DFT results

CaMgAsO4F (C2/c) | RS-DDH | calculated smallest valence-to-conduction band gap at the same k-point: 8.026 eV
orthorhombic In4BPAs4 (Imm2) | DFT-LDA | density of states within about 0.2 eV of the Fermi energy: 0.094 states/eV per atom